Computed values

Q: What does DFT (r2SCAN) give for yttrium hafnium titanium oxide (Y16Hf15TiO56) [R-3m]?
A: The calculated band gap is 3.60 eV.

Task: estimate the DFT (r2SCAN) result for CaPd4Au8 intermetallic [I4/mmm].
Answer: calculated band gap 0.00 eV

Q: What does hybrid DFT (HSE06) give for MnGe2Se4 [Ama2]?
A: The calculated band gap is 1.75 eV.

Task: estimate the DFT (r2SCAN) result for LaZnAl intermetallic [C2/m].
Answer: calculated band gap 0.00 eV